Computed values

- monoclinic hafnium oxide (P2_1/c, No. 14), In_Hf–S_O, net charge +1, at the O lattice position having 3 Hf atoms 2.04 to 2.14 Å away: r2SCAN Bader atomic charge at a single O site (distance to defect centre: 2.0 Å) -1.17 e, O QTAIM charge (single atom, 2.4 Å from the defect centre, lower-valued of 2 site types there) -1.35 e, Bader charge of one O atom 2.4 Å from the defect center (higher value of the 2 types at that distance) -1.28 e, Bader atomic charge at a single O site (distance to defect centre: 2.6 Å) -1.34 e, Bader atomic charge at a single Hf site (distance to defect centre: 2.9 Å) 2.61 e, Bader atomic charge at a single Hf site (distance to defect centre: 3.0 Å) 2.56 e